First-principles data

| Crystal | System | Theory | Remark | Nearest-neighbour O_ads–Ir_surf distance [Å] | r_max(C–C), adsorbate-internal bonds [Å] | Adsorbate C–O bond length [Å] |
|---|---|---|---|---|---|---|
| CH3CH(CH3)OH* on CH2CHCH2-precovered Ir(111), 2.9 CH2CHCH2 nm⁻² | slab cell with a surface area of 1.03 nm² | rev-vdW-DF2 | the layer rearranges into a higher form than its reference, and a lower one may exist | 2.32 | 1.52 | 1.47 |